DFT results

Q: What does SOGGA give for MgScAgNi [F-43m]?
A: The minimum optical phonon frequency ω_min at the Γ point (imaginary modes negative) is 97.42 cm-1.